Calculated properties

According to GAM, a (10-10)-oriented hexagonal ZnTi2N surface (space group P63/mmc, no. 194) (d_slab = 12.9 Å) (remark: doubtful: it includes the strain energy of another functional's geometry) has an E_surf of 2.20 J/m^2.

According to LDA, a (001)-oriented monoclinic SnIrSe surface (space group P21/c, no. 14) (d_slab = 8.9 Å) (remark: doubtful: it includes the strain energy of another functional's geometry) has an E_surf of 1.31 J/m^2.